Computed values

Q: What does Stillinger-Weber (force field) give for Cd3STeSe in Cm, #8?
A: The transverse elastic wave velocity in the polycrystal is 2.258 km s⁻¹ and the Debye temperature Θ$_{D}$ from the average sound velocity is 244.4 K.

Q: What does LDA give for silver metaborate (AgBO$_{2}$) in C2/c?
A: The transverse elastic wave velocity in the polycrystal is 2.501 km s⁻¹ and the Debye temperature Θ$_{D}$ from the average sound velocity is 372.0 K.

Q: What does HSE06 give for MgSnAs2 in Pna21 (on the lattice of MgGeAs2) (remark: without LO-TO splitting)?
A: The highest-frequency Γ mode without LO–TO splitting is 343 cm⁻¹.

Task: estimate the PBEsol result for HgCdZn$_{2}$Se$_{4}$ in I$\bar{4}$2m.
Answer: heat of formation -0.51 eV atom⁻¹

Task: estimate the r²SCAN+D3(BJ) result for MgCd2S3 in P-3m1 (+4.5% biaxial strain in the (0001) plane).
Answer: average volume per atom 20.1 Å³/atom

Task: estimate the PBEsol+DMFT result for NiBaSi in P4/nmm.
Answer: long-time d-shell moment in the paramagnet (maximum over sites) 0.064 μB, largest instantaneous d-shell magnetic moment 0.979 μB and quasiparticle mass renormalisation 1.101

Task: estimate the LDA result for AgScSe$_{2}$ in P3m1.
Answer: CBM effective mass 0.72 m₀

Task: estimate the r2SCAN result for Zn$_{2}$LiNaK$_{2}$S$_{4}$ in C222.
Answer: CBM effective mass 0.28 m₀